Simulation summary

crystal & system & theory & remark & out-of-plane IR intensity per cell [km/mol] \\
\hline
Si(001)-2×1 with adsorbed H on all spectator sites & band of the symmetric Ge-Si stretch of Si bonded to two Cl and two Ge (mixed with the symmetric Si-Cl stretch of Cl bonded to Si; motion of the slab's own bonds; one mode per cell) at the reacting site after the step SiCl2(g) → SiCl2* (at the two atoms of one dimer (bare Ge and bare Ge)), computational cell 2.4 nm² in area & GGA-PBEsol & not checked against measurements; the product may have lower forms; less sure, as it couples to atoms that were held & 2.2 \\